Computed values

When the reaction MoCl5 → MoCl4* + Cl* at a full inhibitor layer of aniline (bound by aniline + OH* → C6H6N* + H2O; 4.2 per nm²) on amorphous HfO$_{2}$ surface bearing 6.7 OH groups per nm² (1.19 nm² slab cell, gas phase at 10 Pa) is calculated with transition-state theory on HSE06-D3(BJ)//r2SCAN+rVV10 (remark: not checked against measurements; an unconfirmed saddle; one patch of a glass that a learned potential made; the adsorbed precursor is ionized, so this holds only at about one per cell; with estimated vibrations), the log10 of the rate constant from the adsorbed state in s⁻¹ at 400 °C is -0.6. When the reaction Mo(C6H6)2 → C12H11Mo* + H* (by C-H scission) at a full inhibitor layer of acetic acid (bound by AcOH → C2H3O2* + ½ H2; 7.4 per nm²), less one molecule per cell, on bare tungsten(110) (1.48 nm² slab cell, gas phase at 10 Pa) is calculated with transition-state theory on optB88-vdW//r2SCAN+rVV10 (remark: not checked against measurements; a higher saddle may lie on the way; a lower path may exist; a spectator ligand has slipped on or left its metal; with estimated vibrations), the log10 of the rate constant from the adsorbed state in s⁻¹ at 250 °C is -27.5. We ran transition-state theory on rev-vdW-DF2//r2SCAN+rVV10 on the reaction O-[C5H13O2Si]* + Ru(EtCp)2 → O-Ru(EtCp)* + [C5H13O2Si]EtCp (Ru(EtCp)2 = bis(ethylcyclopentadienyl)ruthenium) at a full inhibitor layer of trimethoxy(propyl)silane (bound by Si(nPr)(OMe)3 + H* → SiC5H13O2* + CH4O; 1.6 per nm²) on amorphous Ta$_{2}$O$_{5}$ surface bearing 4.7 OH groups per nm² (1.27 nm² slab cell, gas phase at 10 Pa) (remark: not checked against measurements; a higher saddle may lie on the way; from a constrained structure, not a true saddle; one patch of a glass that a learned potential made; the products lie above the transition state; the slab has a lower form; with estimated vibrations) and found that its log10 of the rate constant from the adsorbed state in s⁻¹ at 250 °C is -28.5. When the reaction O-H* + AlCl3 → O-AlCl2* + HCl at a full inhibitor layer of (dimethylamino)trimethylsilane (bound by SiMe3(NMe2) + H* → SiC3H9* + C2H7N; 2.8 per nm²) on amorphous SiO$_{2}$ surface bearing 4.1 OH groups per nm² (1.45 nm² slab cell, gas phase at 10 Pa) is calculated with transition-state theory on optB88-vdW//r2SCAN+rVV10 (remark: not checked against measurements; one patch of a glass that a learned potential made; the slab has a lower form; with estimated vibrations), the log10 of the rate constant from the adsorbed state in s⁻¹ at 250 °C is 0.9. When the reaction N-H* + RuO4 → N-RuO3(OH)* on β-Si$_{3}$N$_{4}$(0001) slab carrying 6.0 OH and 6.0 NH surface groups per nm² (1.50 nm² slab cell, gas phase at 10 Pa) is calculated with transition-state theory on HSE06-D3(BJ)//r2SCAN+rVV10 (remark: r2SCAN+rVV10 missed its lab check on sticking probabilities; a lower path may exist; the slab has a lower form; with estimated vibrations), the log10 of the rate constant from the adsorbed state in s⁻¹ at 250 °C is -10.6. When the reaction O-H* + MoCl5 → O-MoCl4* + HCl at a full inhibitor layer of ethanol (bound by EtOH + OH* → C2H5O* + H2O; 5.6 per nm²), less one molecule per cell, on Cu$_{2}$O(100) slab with 5.6 bridge-bonded OH per nm² (native Cu oxide model) (1.43 nm² slab cell, gas phase at 10 Pa) is calculated with transition-state theory on rev-vdW-DF2//r2SCAN+rVV10 (remark: not checked against measurements; an unconfirmed saddle; with estimated vibrations), the log10 of the rate constant from the adsorbed state in s⁻¹ at 400 °C is 7.4. When the reaction O-H* + RuCp2 → O-Ru(C5H5)* + CpH (RuCp2 = bis(cyclopentadienyl)ruthenium) on w-CoO(0001) with a bridging OH density of 5.7 × 10¹⁴ cm⁻² (Co native oxide model) (1.40 nm² slab cell, gas phase at 10 Pa) is calculated with transition-state theory on optB88-vdW//r2SCAN+rVV10 (remark: r2SCAN+rVV10 missed its lab check on sticking probabilities; this method nearly closes the oxide's gap; with estimated vibrations), the log10 of the rate constant from the adsorbed state in s⁻¹ at 250 °C is -2.0. We ran transition-state theory on ωB97M-V//r2SCAN+rVV10 on the reaction O-[C4H12NSi]* + Ru(EtCp)2 → O-Ru(EtCp)* + [C4H12NSi]EtCp (Ru(EtCp)2 = bis(ethylcyclopentadienyl)ruthenium) at a full inhibitor layer of bis(dimethylamino)dimethylsilane (bound by SiMe2(NMe2)2 + H* → SiC4H12N* + C2H7N; 1.8 per nm²), less one molecule per cell, on amorphous Al$_{2}$O$_{3}$ surface bearing 7.2 OH groups per nm² (1.11 nm² slab cell, gas phase at 10 Pa) (remark: not checked against measurements; a higher saddle may lie on the way; from a constrained structure, not a true saddle; one patch of a glass that a learned potential made; the slab has a lower form; with estimated vibrations) and found that its log10 of the rate constant from the adsorbed state in s⁻¹ at 250 °C is -30.3. We ran transition-state theory on rev-vdW-DF2//r2SCAN+rVV10 on the reaction HfCp(NMe2)3 → Hf(C5H5)(NMe2)2* + NMe2* (HfCp(NMe2)3 = (cyclopentadienyl)tris(dimethylamido)hafnium) at a full inhibitor layer of butyl(dimethylamino)dimethylsilane (bound by SiMe2(nBu)(NMe2) → SiC8H20N* + ½ H2; 1.3 per nm²), less one molecule per cell, on bare Cu(111) (1.48 nm² cell, gas at 10 Pa) (remark: not checked against measurements; the inhibitors move aside, over an unknown barrier; with estimated vibrations) and found that its log10 of the rate constant from the adsorbed state in s⁻¹ at 250 °C is -0.9. We ran transition-state theory on optB88-vdW//r2SCAN+rVV10 on the reaction Mo(CO)6 → Mo(CO)6* (between the inhibitors) at a full inhibitor layer of pyridine (bound by pyridine → C5H4N* + ½ H2; 4.6 per nm²), less one molecule per cell, on bare molybdenum(110) (1.54 nm² slab cell, gas phase at 10 Pa) (remark: not checked against measurements; from a constrained structure, not a true saddle; the top may be a constrained point on the way into the layer; with estimated vibrations) and found that its log10 of the rate constant from the adsorbed state in s⁻¹ at 250 °C is 8.3. We ran transition-state theory on rev-vdW-DF2//r2SCAN+rVV10 on the reaction HBpin → C6H12BO2* + H* (by C-H scission, on the surface's metal atoms; HBpin = pinacolborane) on bare TiN(100) surface (1.16 nm² slab cell, gas phase at 10 Pa) (remark: this method missed its lab check on sticking probabilities; with estimated vibrations) and found that its log10 of the rate constant from the adsorbed state in s⁻¹ at 250 °C is -6.5. We ran transition-state theory on rev-vdW-DF2//r2SCAN+rVV10 on the reaction butanal → C4H7O* + H* (as an enolate) on amorphous MoO$_{3}$ slab with a surface OH density of 4.1 per nm², modeling the native oxide on molybdenum (1.46 nm² slab cell, gas phase at 10 Pa) (remark: this method missed its lab check on sticking probabilities; one patch of a glass that a learned potential made; with estimated vibrations) and found that its log10 of the rate constant from the adsorbed state in s⁻¹ at 250 °C is -1.2. We ran transition-state theory on rev-vdW-DF2//r2SCAN+rVV10 on the reaction Hf(MeCp)2Me2 → Hf(MeCp)2Me* + Me* (Hf(MeCp)2Me2 = dimethylbis(methylcyclopentadienyl)hafnium) on amorphous TiO2 with 4.1 OH per nm² (1.46 nm² cell, gas at 10 Pa) (remark: this method missed its lab check on sticking probabilities; a lower path may exist; one patch of a glass that a learned potential made; the saddle may be that of another motion; with estimated vibrations) and found that its log10 of the rate constant from the adsorbed state in s⁻¹ at 250 °C is 5.5. We ran transition-state theory on ωB97M-V//r2SCAN+rVV10 on the reaction [C5H13O2Si]* + Ru(EtCp)2 → EtCp* + [C5H13O2Si]Ru(EtCp)* (Ru(EtCp)2 = bis(ethylcyclopentadienyl)ruthenium) at a full inhibitor layer of trimethoxy(propyl)silane (bound by Si(nPr)(OMe)3 + H* → SiC5H13O2* + CH4O; 2.3 per nm²) on m-ZrO$_{2}$($\bar{1}$11) hydroxylated with 4.5 bridging OH nm⁻² (1.33 nm² slab cell, gas phase at 10 Pa) (remark: not checked against measurements; from a constrained structure, not a true saddle; with estimated vibrations) and found that its log10 of the rate constant from the adsorbed state in s⁻¹ at 250 °C is -37.4. When the reaction Hf(MeCp)2Me2 → Hf(MeCp)2Me* + Me* (Hf(MeCp)2Me2 = dimethylbis(methylcyclopentadienyl)hafnium) on bare Pt(111) (1.07 nm² cell, gas at 10 Pa) is calculated with transition-state theory on rev-vdW-DF2//r2SCAN+rVV10 (remark: this method missed its lab check on sticking probabilities; a lower, reacted state exists; its electronic state is in doubt; with estimated vibrations), the log10 of the rate constant from the adsorbed state in s⁻¹ at 250 °C is 10.9. When the reaction AlMe2(OiPr) → AlCH3* + CH3* + C3H7O* (in which further bonds part too; AlMe2(OiPr) = isopropoxodimethylaluminium) on bare cobalt(0001) (0.84 nm² slab cell, gas phase at 10 Pa) is calculated with transition-state theory on optB88-vdW//r2SCAN+rVV10 (remark: r2SCAN+rVV10 missed its lab check on sticking probabilities; a higher saddle may lie on the way; a lower path may exist; other bonds change too; with estimated vibrations), the log10 of the rate constant from the adsorbed state in s⁻¹ at 250 °C is 3.2. When the reaction HfCpCl3 → Hf(C5H5)Cl2* + Cl* (opening one of the surface's Si-Si bonds; HfCpCl3 = trichloro(cyclopentadienyl)hafnium) on H-passivated Si(100)-2×1 with each dimer atom bonded to one H (1.18 nm² slab cell, gas phase at 10 Pa) is calculated with transition-state theory on optB88-vdW//r2SCAN+rVV10 (remark: r2SCAN+rVV10 missed its lab check on sticking probabilities; with estimated vibrations), the log10 of the rate constant from the adsorbed state in s⁻¹ at 250 °C is -4.5. We ran transition-state theory on optB88-vdW//r2SCAN+rVV10 on the reaction Ru(tmm)(CO)3 → Ru(tmm)(CO)2* + CO (Ru(tmm)(CO)3 = tricarbonyl(trimethylenemethane)ruthenium) at a full inhibitor layer of butylphosphonic acid (bound by BuPO3H2 + OH* → PC4H10O3* + H2O; 1.4 per nm²), less one molecule per cell, on a-WO$_{3}$ with 4.1 OH/nm² (W native oxide model) (1.46 nm² slab cell, gas phase at 10 Pa) (remark: not checked against measurements; an unconfirmed saddle; one patch of a glass that a learned potential made; with estimated vibrations) and found that its log10 of the rate constant from the adsorbed state in s⁻¹ at 250 °C is -1.2. When the reaction [CH3O3S]* + HfCp(NMe2)3 → NMe2* + [CH3O3S]Hf(C5H5)(NMe2)2* (HfCp(NMe2)3 = (cyclopentadienyl)tris(dimethylamido)hafnium) at a full inhibitor layer of methanesulfonic acid (bound by MeSO3H → CH3SO3* + ½ H2; 5.7 per nm²) on bare ruthenium(0001) (1.57 nm² slab cell, gas phase at 10 Pa) is calculated with transition-state theory on rev-vdW-DF2//r2SCAN+rVV10 (remark: not checked against measurements; from a constrained structure, not a true saddle; its electronic state is in doubt; with estimated vibrations), the log10 of the rate constant from the adsorbed state in s⁻¹ at 250 °C is -54.6.